Simulation summary

According to r²SCAN, rhombohedral YSc2Cu2Ga2 in R-3m has a Ga quadrupolar coupling magnitude of 16.8 MHz and a max. NQR freq. (Ga) of 8.40 MHz.